Simulation summary

Crystal, System, Method, Bader charge of N (ground state) [e], Change in the Bader charge of N (from the perfect crystal) [e]
wurtzite GaN, "substitutional B on the Ga site adjacent to an interstitial Be atom (B_Ga–Beᵢ), charge +2, atom: N with 1 B at 1.55 Å, 1 Be at 1.86 Å and 3 Ga at 2.07 to 2.22 Å, 1.6 Å from the defect", r²SCAN, -1.95, -0.34